Calculations on amorphous 39.7La$_{2}$O$_{3}$–19Ta$_{2}$O$_{5}$–33.3HfO$_{2}$–7.9ZrO$_{2}$ (mol%) with r²SCAN with HSE06's shift (remark: a learned potential made the glass) yield a calculated Tauc gap of 5.25 eV and a n (λ = 633 nm) of 2.052.
With r²SCAN with HSE06's shift, we obtain for amorphous 71.1SiO$_{2}$–11.1Al$_{2}$O$_{3}$–17.8GeO$_{2}$ (mol%) (remark: a learned potential made the glass) a calculated Tauc gap of 5.46 eV and a n (λ = 633 nm) of 1.511.
With r²SCAN with HSE06's shift, we obtain for amorphous As50Sn5Te45 (remark: a learned potential made the glass; this method failed a lab check: Tauc gap, between like materials) a calculated Tauc gap of 0.557 eV.
Calculations on amorphous 58.7La$_{2}$O$_{3}$–41.3ZrO$_{2}$ (mol%) with r²SCAN with HSE06's shift (remark: a learned potential made the glass) yield a calculated Tauc gap of 5.07 eV and a n (λ = 633 nm) of 2.096.
With r²SCAN with HSE06's shift, we obtain for amorphous 82HfO$_{2}$–18ZrO$_{2}$ (mol%) (remark: a learned potential made the glass) a calculated Tauc gap of 5.26 eV and a n (λ = 633 nm) of 2.121.
With r²SCAN with HSE06's shift, we obtain for amorphous Al51Sc35Lu14 oxide (remark: a learned potential made the glass) a calculated Tauc gap of 5.69 eV and a n (λ = 633 nm) of 1.863.
With r²SCAN with HSE06's shift, we obtain for a-Si$_{0.64}$Ca$_{0.28}$Al$_{0.08}$O$_{0.84}$N$_{0.56}$ (remark: a learned potential made the glass) a calculated Tauc gap of 5.38 eV and a n (λ = 633 nm) of 1.777.
Calculations on amorphous As50Sb20Se30 with r²SCAN with HSE06's shift (remark: a learned potential made the glass; this method failed a lab check: Tauc gap, between like materials) yield a calculated Tauc gap of 0.902 eV.
Calculations on amorphous 17.6Ga$_{2}$O$_{3}$–35.3SiO$_{2}$–23.5WO$_{3}$–23.5ZnO (mol%) with r²SCAN with HSE06's shift (remark: a learned potential made the glass) yield a calculated Tauc gap of 4.58 eV and a n (λ = 633 nm) of 1.701.
Calculations on amorphous 36.2ZnO–29.4SnO$_{2}$–13In$_{2}$O$_{3}$–21.5WO$_{3}$ (mol%) with r²SCAN with HSE06's shift (remark: a learned potential made the glass) yield a calculated Tauc gap of 3.44 eV and a n (λ = 633 nm) of 2.039.
Calculations on amorphous Pb50Ti50 oxide with r²SCAN with HSE06's shift (remark: a learned potential made the glass) yield a calculated Tauc gap of 3.50 eV.
Calculations on a-As$_{5}$Se$_{75}$S$_{20}$ with r²SCAN with HSE06's shift (remark: a learned potential made the glass; this method failed a lab check: Tauc gap, between like materials) yield a calculated Tauc gap of 1.56 eV.
With r²SCAN with HSE06's shift, we obtain for a-Ag$_{5}$Se$_{70}$Te$_{25}$ (remark: a learned potential made the glass; this method failed a lab check: Tauc gap, between like materials) a calculated Tauc gap of 0.698 eV.
Calculations on amorphous 86TiO$_{2}$–7.5Nb$_{2}$O$_{5}$–6.5PbO (mol%) with r²SCAN with HSE06's shift (remark: a learned potential made the glass) yield a calculated Tauc gap of 3.89 eV and a n (λ = 633 nm) of 2.422.
Calculations on amorphous 49.5Ta$_{2}$O$_{5}$–16.2Al$_{2}$O$_{3}$–14.4Nb$_{2}$O$_{5}$–19.8HfO$_{2}$ (mol%) with r²SCAN with HSE06's shift (remark: a learned potential made the glass) yield a calculated Tauc gap of 4.38 eV and a n (λ = 633 nm) of 2.052.
With r²SCAN with HSE06's shift, we obtain for amorphous 42.9La$_{2}$O$_{3}$–35.7TiO$_{2}$–14.3ZrO$_{2}$–7.1SiO$_{2}$ (mol%) (remark: a learned potential made the glass) a calculated Tauc gap of 4.71 eV and a n (λ = 633 nm) of 2.098.
With r²SCAN with HSE06's shift, we obtain for amorphous 34.5SiO$_{2}$–14.9Ga$_{2}$O$_{3}$–28.7ZnO–21.8WO$_{3}$ (mol%) (remark: a learned potential made the glass) a calculated Tauc gap of 4.47 eV and a n (λ = 633 nm) of 1.749.
With r²SCAN with HSE06's shift, we obtain for a-Sb$_{55}$P$_{15}$Te$_{23}$S$_{7}$ (remark: a learned potential made the glass; this method failed a lab check: Tauc gap, between like materials) a calculated Tauc gap of 0.315 eV.
Calculations on amorphous Si75Zr25 oxide with r²SCAN with HSE06's shift (remark: a learned potential made the glass) yield a calculated Tauc gap of 5.93 eV and a n (λ = 633 nm) of 1.601.
Calculations on amorphous 58.5TiO$_{2}$–17La$_{2}$O$_{3}$–24.6HfO$_{2}$ (mol%) with r²SCAN with HSE06's shift (remark: a learned potential made the glass) yield a calculated Tauc gap of 4.36 eV and a n (λ = 633 nm) of 2.220.
With r²SCAN with HSE06's shift, we obtain for amorphous 37.8La$_{2}$O$_{3}$–51.9TiO$_{2}$–10.4Lu$_{2}$O$_{3}$ (mol%) (remark: a learned potential made the glass) a calculated Tauc gap of 4.57 eV and a n (λ = 633 nm) of 2.107.
With r²SCAN with HSE06's shift, we obtain for a-Ge$_{31}$Si$_{19}$Te$_{36}$S$_{14}$ (remark: a learned potential made the glass; this method failed a lab check: Tauc gap, between like materials) a calculated Tauc gap of 0.777 eV.
With r²SCAN with HSE06's shift, we obtain for amorphous 78.8SiO$_{2}$–10.9Al$_{2}$O$_{3}$–10.3Na$_{2}$O (mol%) (remark: a learned potential made the glass) a calculated Tauc gap of 6.65 eV and a n (λ = 633 nm) of 1.479.
With r²SCAN with HSE06's shift, we obtain for amorphous 49.6Ta$_{2}$O$_{5}$–21.4Bi$_{2}$O$_{3}$–15.4ZnO–13.7TiO$_{2}$ (mol%) (remark: a learned potential made the glass) a calculated Tauc gap of 4.20 eV and a n (λ = 633 nm) of 2.211.